{"formula": "Li4FeSiO6", "sg": "C2", "xc": "r²SCAN+U shifted to the HSE06 gap", "principal refractive index at 589 nm (axis nearly normal to the ab plane)": 2.00, "index of refraction at 589 nm along a principal axis tilted 3° from a": 2.20, "index of refraction for b-polarized light (589 nm)": 2.20}
{"formula": "Zr2N2S", "sg": "P-3m1, #164", "xc": "r²SCAN shifted to the HSE06 gap", "refractive index for 589 nm light polarised normal to the c axis": 3.00, "refractive index along the c axis at 589 nm": 2.96}
{"formula": "Rb2Sr2IrO6", "sg": "C2/m, #12", "xc": "r²SCAN shifted to the HSE06 gap", "refractive index at 589 nm normal to the ab plane": 2.10, "refractive index along the a axis at 589 nm": 2.19, "index of refraction for b-polarized light (589 nm)": 2.30}
{"formula": "C30H34O2", "sg": "P-1, #2", "xc": "r²SCAN+rVV10 shifted to the HSE06 gap", "n(589 nm) at 29° from c": 1.65, "index of refraction at 589 nm along a principal axis tilted 36° from a": 1.83, "principal refractive index at 589 nm (56° from b)": 1.93}
{"formula": "PbMgBr4", "sg": "P2/m, #10", "xc": "r²SCAN shifted to the HSE06 gap with spin–orbit coupling", "index of refraction at 589 nm along a principal axis tilted 13° from a": 2.09, "index of refraction for b-polarized light (589 nm)": 2.16, "n(589 nm) at 11° from c": 2.27}
{"formula": "Li2Se2O7", "sg": "Pnma", "xc": "r²SCAN shifted to the HSE06 gap", "refractive index along the a axis at 589 nm": 1.69, "index of refraction for b-polarized light (589 nm)": 1.70, "refractive index along the c axis at 589 nm": 1.69}
{"formula": "C10H14Cl4", "sg": "P21", "xc": "r²SCAN+rVV10 shifted to the HSE06 gap", "index of refraction for b-polarized light (589 nm)": 1.66, "index of refraction at 589 nm approximately perpendicular to the bc-plane": 1.67, "n(589 nm) at 7° from c": 1.78}
{"formula": "CaAg2AlF8", "sg": "P2/m, #10", "xc": "r²SCAN shifted to the HSE06 gap", "index of refraction for b-polarized light (589 nm)": 0.86, "index of refraction at 589 nm along a principal axis tilted 29° from a": 1.49, "n(589 nm) at 33° from c": 1.69}